{"compound": "intermetallic Rh2Zn3Sn2(10-10) surface", "space_group": "P6_3/mmc, no. 194", "method": "r2SCAN", "surface energy [J/m²]": 1.09}
{"compound": "intermetallic GdMnAl4(102) surface", "space_group": "Pmma, no. 51", "method": "r2SCAN", "surface energy [J/m²]": 1.39}
{"compound": "intermetallic Gd2Ni7(0001) surface", "space_group": "R-3m, no. 166", "method": "r2SCAN", "surface energy [J/m²]": 1.56}
{"compound": "Bi12CuIn3O28 (bismuth copper indium oxide)", "space_group": "C2, no. 5", "system": "(20-1)-oriented surface", "method": "r2SCAN", "remark": "may be polar", "surface energy [J/m²]": 0.63}
{"compound": "MnFe3Al2", "space_group": "Cmmm", "system": "(100) surface", "method": "r2SCAN", "surface energy [J/m²]": 1.96}
{"compound": "M'-yttrium tantalate(010) surface", "space_group": "P2/c, no. 13", "method": "r2SCAN", "surface energy [J/m²]": 0.81}
{"compound": "Mg3Mn4Si4 (magnesium manganese silicide)", "space_group": "Immm, no. 71", "system": "(121)-oriented surface", "method": "r2SCAN", "surface energy [J/m²]": 1.07}
{"compound": "intermetallic Hf6PtSn2(21-30) surface", "space_group": "P-62m, no. 189", "method": "r2SCAN", "surface energy [J/m²]": 1.93}
{"compound": "Ge3Te4", "space_group": "R-3m", "system": "(10-17) surface", "method": "r2SCAN+D4", "surface energy [J/m²]": 0.26}
{"compound": "intermetallic SrAg(201) surface", "space_group": "Pnma, no. 62", "method": "r2SCAN", "surface energy [J/m²]": 0.56}
{"compound": "Li2Cu4S3 (lithium copper sulfide)", "space_group": "C2/m, no. 12", "system": "(111)-oriented surface", "method": "r2SCAN", "surface energy [J/m²]": 0.44}
{"compound": "Sc5Ge2", "space_group": "C2/c", "system": "(11-3) surface", "method": "r2SCAN+rVV10", "surface energy [J/m²]": 1.54}
{"compound": "Ba4Nb14O23 (barium niobium oxide)", "space_group": "Cmmm, no. 65", "system": "(100)-oriented surface", "method": "r2SCAN", "surface energy [J/m²]": 0.94}
{"compound": "Fe8AuSe15", "space_group": "P1", "system": "(121) surface", "method": "r2SCAN", "surface energy [J/m²]": 0.37}
{"compound": "La12Y11BiO24(O2)12(100) surface", "space_group": "Cm, no. 8", "method": "r2SCAN", "surface energy [J/m²]": 0.94}
{"compound": "Ni3In2O8 (nickel indium oxide)", "space_group": "C2/m, no. 12", "system": "(110)-oriented surface", "method": "r2SCAN", "surface energy [J/m²]": 1.13}